Computed values

CaCH (space group C2/m) by r2SCAN+rVV10 -> total magnetic moment per atom 0.00 Bohr magnetons per atom
trirutile-type MgO6Ta2 by HSE06 -> total magnetic moment per atom 0.00 Bohr magnetons per atom